Crystal, Space group, Method, Remark, Result
LiAcBi, No. 187, r2SCAN+rVV10, -, largest atom-resolved magnetic moment 0.25 μ_B; volume magnetization μ0M 0.12 T; magnitude of the spin polarisation P at the Fermi energy 43 %
SrMoO3, Imma, DFT (r2SCAN), -, largest atom-resolved magnetic moment 0.80 μ_B; volume magnetization μ0M 0.00 T; magnitude of the spin polarisation P at the Fermi energy 0.00 %; magnetic energy difference ΔE = E_other − EFM (lowest-energy other order) -108 meV per magnetic atom
Mn3CoSi4, R3, DFT (PBEsol), -, largest atom-resolved magnetic moment 0.49 μ_B; volume magnetization μ0M 0.19 T; magnitude of the spin polarisation P at the Fermi energy 1 %; magnetic energy difference ΔE = E_other − EFM (lowest-energy other order) 4 meV per magnetic atom
ScTi₂O₅, No. 63, DFT (r2SCAN), -, largest atom-resolved magnetic moment 0.31 μ_B; volume magnetization μ0M 0.00 T; magnetic energy difference ΔE = E_other − EFM (lowest-energy other order) -4 meV per magnetic atom
K5(CN2)3, Im-3m, DFT (r2SCAN), the magnetic order is undecided, largest atom-resolved magnetic moment 0.07 μ_B; volume magnetization μ0M 0.05 T; magnitude of the spin polarisation P at the Fermi energy 100 %
Zr₂₇TiTe₂₆, No. 187, DFT (r2SCAN), the magnetic order is undecided, largest atom-resolved magnetic moment 1.57 μ_B; volume magnetization μ0M 0.00 T; magnitude of the spin polarisation P at the Fermi energy 0.00 %
Na₁₂Co₄(CO₃)₄(PO₄)₃(SO₄), No. 8, r2SCAN+U, the magnetic order is undecided, largest atom-resolved magnetic moment 2.61 μ_B; volume magnetization μ0M 0.02 T; magnetic energy difference ΔE = E_other − EFM (lowest-energy other order) -2 meV per magnetic atom
GdCuBr, No. 164, r2SCAN+rVV10, -, largest atom-resolved magnetic moment 7.14 μ_B; volume magnetization μ0M 0.00 T; magnitude of the spin polarisation P at the Fermi energy 0.00 %; magnetic energy difference ΔE = E_other − EFM (lowest-energy other order) -11 meV per magnetic atom
Ti₈Pb, No. 139, DFT (r2SCAN), the magnetic order is undecided, largest atom-resolved magnetic moment 0.57 μ_B; volume magnetization μ0M 0.00 T; magnitude of the spin polarisation P at the Fermi energy 0.00 %; magnetic energy difference ΔE = E_other − EFM (lowest-energy other order) -3 meV per magnetic atom
Cr₃RhN, No. 221, DFT (PBEsol), -, largest atom-resolved magnetic moment 1.02 μ_B; volume magnetization μ0M 0.08 T; magnitude of the spin polarisation P at the Fermi energy 8 %; magnetic energy difference ΔE = E_other − EFM (lowest-energy other order) -15 meV per magnetic atom
Sr₆VO₈, No. 225, DFT (r2SCAN), the magnetic order is undecided, largest atom-resolved magnetic moment 0.81 μ_B; volume magnetization μ0M 0.00 T; magnetic energy difference ΔE = E_other − EFM (lowest-energy other order) -1 meV per magnetic atom
NiIn2Se4, P-3m1, r2SCAN+rVV10, -, largest atom-resolved magnetic moment 1.36 μ_B; volume magnetization μ0M 0.00 T; magnetic energy difference ΔE = E_other − EFM (lowest-energy other order) -59 meV per magnetic atom
MgMnSi₂O₆, No. 15, r2SCAN+U, -, largest atom-resolved magnetic moment 4.20 μ_B; volume magnetization μ0M 0.00 T; magnetic energy difference ΔE = E_other − EFM (lowest-energy other order) -4 meV per magnetic atom
rhodonite (MnSiO3), P-1, r2SCAN+U, the magnetic order is undecided, largest atom-resolved magnetic moment 4.26 μ_B; volume magnetization μ0M 0.20 T; magnetic energy difference ΔE = E_other − EFM (lowest-energy other order) -6 meV per magnetic atom
Ca₇AlMo₈O₃₂, No. 1, DFT (r2SCAN), -, largest atom-resolved magnetic moment 0.37 μ_B; volume magnetization μ0M 0.00 T; magnetic energy difference ΔE = E_other − EFM (lowest-energy other order) -3 meV per magnetic atom
Sr₅Si₂P, No. 140, r2SCAN+rVV10, the magnetic order is undecided, largest atom-resolved magnetic moment 0.05 μ_B; volume magnetization μ0M 0.05 T; magnitude of the spin polarisation P at the Fermi energy 19 %
Mn₂Sc₂O₇, No. 227, DFT (r2SCAN), -, largest atom-resolved magnetic moment 2.54 μ_B; volume magnetization μ0M 0.64 T; magnetic energy difference ΔE = E_other − EFM (lowest-energy other order) 1 meV per magnetic atom
Y₆Bi₁₇CrO₃₆, No. 1, r2SCANh, the magnetic order is undecided, largest atom-resolved magnetic moment 2.41 μ_B; volume magnetization μ0M 0.03 T
K₃Mn₂O₈, No. 11, hybrid DFT (HSE06), the magnetic order is undecided, largest atom-resolved magnetic moment 0.78 μ_B; volume magnetization μ0M 0.06 T; magnetic energy difference ΔE = E_other − EFM (lowest-energy other order) 0.0 meV per magnetic atom
Y2IrO6, P21/c, r2SCAN+rVV10, -, largest atom-resolved magnetic moment 1.11 μ_B; volume magnetization μ0M 0.00 T; magnetic energy difference ΔE = E_other − EFM (lowest-energy other order) -36 meV per magnetic atom
NiRh₂, No. 71, DFT (r2SCAN), -, largest atom-resolved magnetic moment 0.82 μ_B; volume magnetization μ0M 0.51 T; magnitude of the spin polarisation P at the Fermi energy 21 %; magnetic energy difference ΔE = E_other − EFM (lowest-energy other order) 6 meV per magnetic atom
Ta₄Nb₂Fe₇, No. 166, DFT (r2SCAN), -, largest atom-resolved magnetic moment 2.71 μ_B; volume magnetization μ0M 0.00 T; magnitude of the spin polarisation P at the Fermi energy 0.00 %; magnetic energy difference ΔE = E_other − EFM (lowest-energy other order) -15 meV per magnetic atom
LaCr2B6, Immm, DFT (r2SCAN), -, largest atom-resolved magnetic moment 1.23 μ_B; volume magnetization μ0M 0.00 T; magnitude of the spin polarisation P at the Fermi energy 0.00 %
K₃IrO₄, No. 139, DFT (r2SCAN), the magnetic order is undecided, largest atom-resolved magnetic moment 0.66 μ_B; volume magnetization μ0M 0.17 T; magnetic energy difference ΔE = E_other − EFM (lowest-energy other order) 0.0 meV per magnetic atom